DFT results

Crystal	Space group	System	Functional	Remark	Result
MgZnGe2As4	I-4	-	DFT-PBEsol	-	effective mass of electrons 0.03 m₀
AuCu₅	P6̄2m, No. 189	-	DFT-HSE06	-	theoretical E_gap 0.00 eV
HgZnS₂	R3m, No. 160	-	DFT-HSE06	-	theoretical E_gap 1.22 eV
CdZn₃Se₄	P4̄m2, No. 115	-	DFT-PBEsol	without LO-TO splitting	highest-frequency Γ mode without LO–TO splitting 229 cm-1
ZnZrO₃	R3c, No. 161	-	rigid-ion Morse (force field)	-	bulk modulus B0 180 GPa
FeBi₂	I4/mcm, No. 140	-	DFT-HSE06	doubtful: the result may have an error that comes from the set-up or the analysis	lowest ω_opt(Γ) (< 0 if imaginary) -418.6 cm-1
LaInTe₂	R3m, No. 160	-	DFT-PBEsol	-	volume per atom 35.8 Å3/atom
La₂Ag₂ZnHgGa₄	C222, No. 21	-	DFT-PBEsol	-	lattice constant a 6.217 Å; length of lattice vector b 10.64 Å; lattice parameter c 6.162 Å; mass per unit volume 8.463 g/cc; mean nearest-neighbour (NN) spacing 2.681 Å
ZrNb₂ReS₈	P3m1, No. 156	+0.8% biaxial strain in the (0001) plane	PBEsol+DMFT	-	theoretical E_gap 0.00 eV
Ca₁₀CuAg	I4/mmm, No. 139	-1.2% biaxial strain in the (110) plane	r2SCAN+rVV10	-	DOS within ~0.4 eV of EF 0.958 states/eV per atom; strain energy 1.442 meV atom⁻¹; average of the two in-plane principal stresses (tension taken as positive) -0.584 GPa
MgCd₂HgSe₄	Amm2, No. 38	-	DFT-r2SCAN	without LO-TO splitting	highest-frequency Γ mode without LO–TO splitting 276 cm-1
SrMg₂F₆	P3̄1m, No. 162	-	DFT-r2SCAN	-	static dielectric constant 6.0
Cs2SiP2	Ibam	-	DD-r2SCANH+SOC	-	theoretical lowest direct bandgap 2.933 eV
MgCd₂Te₃	Cmc2₁, No. 36	-	DSH	-	theoretical E_gap 2.58 eV
Rb₂ZnGeSe₄	I4̄2m, No. 121	-	PET-MAD-S 1.6 (machine-learned potential)	-	C44 11.85 GPa; Hill-averaged Poisson ratio 0.250; longitudinal sound velocity vl (polycrystalline) 3.124 km/s; polycrystalline shear wave velocity 1.803 km/s; θD^el 195.4 K
Au₃Sn₆BiSb₂	C2/m, No. 12	-1.5% uniaxial strain along [001]	HISS	-	DOS within ~0.4 eV of EF 0.373 states/eV per atom; strain energy 0.931 meV atom⁻¹; uniaxial normal stress (compression negative) -0.887 GPa
Co₄NiPtGa₆	I4/mmm, No. 139	-	SevenNet-0 (machine-learned potential)	doubtful: it relaxed to a cell whose proportions differ from the given one's by over 8%	polycrystalline shear modulus in the Voigt-Reuss-Hill approximation 38.07 GPa; modulus of elasticity (Hill average) 105.8 GPa; highest zone-center phonon frequency of the computed cell 233.9 cm-1; ΔE_mix vs. P4/mmm Co₂NiGa₃ and P4/mmm Co₂PtGa₃ 1.922 meV atom⁻¹; Hill-averaged Poisson ratio 0.390; longitudinal sound velocity vl (polycrystalline) 4.600 km/s
KAgBr₂	P4/nmm, No. 129	-	DFT-PBEsol	-	enthalpy of formation -1.08 eV atom⁻¹
SrC₂-I	-	-3% biaxial strain in the (001) plane	DFT-HSE06	-	theoretical lowest direct bandgap 3.635 eV; strain energy 13.75 meV atom⁻¹; average of the two in-plane principal stresses (tension taken as positive) -4.084 GPa
LiIBr₂	P6₃/mmc, No. 194	-	DFT-PBEsol	doubtful	relative permittivity εr (electronic contribution, averaged over directions) 5.120; n∞ (orientational average) 2.263
PtPd₃	Cmmm, No. 65	-	DFT-PBEsol	-	λep 0.356; electron mean free path λ (300 K) 6.726 nm
ScCuSn	P6₃mc, No. 186	-	DFT-HSE06	-	theoretical E_gap 0.00 eV
CaF2-type PtAl₂	-	-2.4% uniaxial strain along [111]	rVV10+SOC	-	DOS within ~0.2 eV of EF 0.408 states/eV per atom; average vF 9.181 10⁵ m/s; strain energy 3.763 meV atom⁻¹; uniaxial normal stress (compression negative) -2.790 GPa
SrCa₃O₄	Pm3̄m, No. 221	+3% biaxial strain in the (001) plane, other dimensions held	DFT-HSE06	-	theoretical lowest direct bandgap 4.907 eV